According to PBE0@PBE, Cd4S3Te (Amm2) (+3% biaxial strain in the (010) plane) has a calculated smallest direct gap of 1.749 eV. According to r2SCAN+D4, In2PAs (I-42d) has a calculated smallest direct gap of 0.601 eV. According to HSE06@PBE, Au4LaNaO8 (No. 82) has a calculated smallest direct gap of 3.270 eV. At the GW (G0W0 from PBE) level, Li2O (Fm-3m) (-0.8% biaxial strain in the (111) plane) shows a calculated smallest direct gap of 7.934 eV. At the PBEsol level, scheelite-type AgO4Tc (under uniaxial strain of +3% in the [001] direction) shows a calculated smallest direct gap of 1.632 eV. At the GW (G0W0 from LDA) level, HfGeO4 (Cmmm) shows a calculated smallest direct gap of 3.582 eV. At the HSE06@PBE level, LaO6RbSn2 (No. 123) ((100)-plane biaxial strain: -0.75%) shows a calculated smallest direct gap of 3.662 eV. Experimentally, CSi (cubic, F-43m) has a smallest direct gap of 6.0 eV (300 K). According to r2SCAN, moissanite-6H (CSi) (relaxed from P63mc polymorph 1) has a calculated smallest direct gap of 3.551 eV. Experiment gives InS (β, orthorhombic) a smallest direct gap of 2.58 eV. According to HSE06, InS (P63/mmc) has a calculated smallest direct gap of 1.741 eV. According to HSE06@PBE, ordered Cd0.5Zn0.5SnO3 (No. 146) ((0001)-plane biaxial strain: -2.4%) has a calculated smallest direct gap of 2.872 eV. At the HSE06@PBE level, calomel (ClHg) ((100)-plane biaxial strain: -2%) shows a calculated smallest direct gap of 4.075 eV. At the GW (G0W0 from PBE) level, cubic CsGeCl3 (Pm-3m) shows a calculated smallest direct gap of 1.534 eV.